Simulation summary

crystal & system & method & a_iso(¹⁴N) [MHz] & ¹⁴N anisotropic hyperfine constant b (A∥ = a + 2b) [MHz] & e²Qq/h (¹⁴N) [MHz] & nuclear quadrupole coupling asymmetry η & N↑ − N↓ in the atom's Voronoi cell [electrons] & s-orbital spin population in the atom's PAW sphere [electrons] \\
\hline
AlN (aluminum nitride) & complex of a native nitrogen interstitial and a native nitrogen interstitial (N_i–N_i), charge +1, spin 1/2, about C1 symmetry, nucleus: N with 2 N at 1.34 to 1.39 Å and 1 Al at 1.78 Å, part of the defect, 1.34 Å from the atom with the most spin & HSE06 & 20.5 & 19.8 & 4.68 & 0.46 & 0.321 & 0.011 \\